{"compound": "Hf3Te2", "space_group": "I4/mmm, no. 139", "system": "+4.5% axial strain in the [100] direction", "method": "DFT-LDA", "average volume per atom [Å^3/atom]": 23.5}
{"compound": "ordered Cd0.25Hg0.5Zn0.25Te", "space_group": "P-4m2, no. 115", "system": "(110) biaxial strain, ε = -2%", "method": "GAM", "average volume per atom [Å^3/atom]": 36.5}